DFT results

DFT (r2SCAN) run on Ca7Ge6 (Pnma, #62) finished: average energy of a set of vacancies = 1.09 eV